Computed values

formula	space group	system	method	electronic density of states near the Fermi level (within about 0.2 eV) [states/eV per atom]
monoclinic MgIrP (magnesium iridium phosphide)	#14	(010) facet, 5.2 Å thin film	r2SCAN+SOC	0.482